Computed values

Q: What does PBEsol give for Sn on As's site in zinc-blende GaAs (space group F-43m) (charge +1, 2 unpaired electrons) (remark: rough, as its electronic state depends on the k-points)?
A: The Sn-Ga bond length (3 nearest Ga atoms) is 2.57 Å, the longitudinal force constant Φ$_L$(Sn–Ga) for the 3 Ga atoms nearest to Sn is 5.5 eV/Å², the distance between Sn and its 4th closest Ga neighbour is 2.60 Å and the k$_{stretch}$(Sn–Ga) for the 4th nearest Ga is 6.2 eV/Å².